DFT results

N_i point defect near the interface of a-Al2O3 on a-InGaZnO4, 1.1 Å into the amorphous InGaZnO4 from interface 1, bonded to 1 Ga + 2 O at charge +3, bonded to 1 Al + 1 Ga + 1 O + 1 Zn at charge -1; HSE06 (remark: one site in one model; the glass itself may hold the carrier; a lower electronic state wasn't relaxed; this method missed its lab check; includes rebonding); vertical level above valence band of amorphous InGaZnO4 (charge 0 to +1): 0.40 eV; relaxation energy after the vertical transition (charge 0 to +1): 1.91 eV; mass-weighted displacement ΔQ between the charge states (+1/0): 9.3 amu^½ Å
O_i point defect near the interface of a-HfO2 on a-InGaZnO4, 0.8 Å into the amorphous InGaZnO4 from interface 2, bonded to 1 Hf + 1 In + 1 O at charge +1, bonded to 1 Ga + 2 Hf at charge -2; HSE06 (remark: one site in one model; a metastable level; the glass itself may hold the carrier; includes a wider rearrangement of the stack; the defect moves or rebonds away from this site; not converged with the cell's size; its depth differs with its charge; this method missed its lab check; includes rebonding); vertical level above valence band of amorphous InGaZnO4 (charge -1 to -2): 3.60 eV; relaxation energy after the vertical transition (charge -1 to -2): 1.90 eV; mass-weighted displacement ΔQ between the charge states (-1/-2): 24.6 amu^½ Å